DFT results

When TiNi (phase not stated) is measured, the band gap is 0 eV (metallic, no gap). Within r²SCAN, TiNi (nitinol) [R3m, No. 160] is found to have a calculated electronic band gap of 0.0 eV.

Within r2SCAN+rVV10, the chromium bismuth arsenide CrBi₃As [C2/m, No. 12] is found to have a magnetization M of 0.0 μB per atom.

the chromium germanide Cr₇Ge [Pm3̄, No. 200] was studied in r²SCAN, where its calculated electronic band gap equals 0.0 eV.

Within r²SCAN, YMgGaO4 [P-1] is found to have a mean atomic volume of 12 Å3/atom.

Within r²SCAN, the zinc gallium zirconium nitride ZnGa₂ZrN₄ [Pmn2₁, No. 31] (no spin) is found to have an E_form of -0.8 eV/atom.

Within r²SCAN, FeRu5Al4 [P4/mmm] is found to have a D_calc of 8.42 g/cm³, a ΔE vs. competing phases of 25 meV atom⁻¹, an E_coh of 5.62 eV/atom and a D(E_F) of 0.77 per eV per atom.

V3As2Se3 [P21/m] was studied in r2SCAN+rVV10, where its calculated electronic band gap equals 0.0 eV.

the manganese nickel hydride Mn₃NiH [P4̄m2, No. 115] was studied in r²SCAN, where its K_0 equals 105 GPa.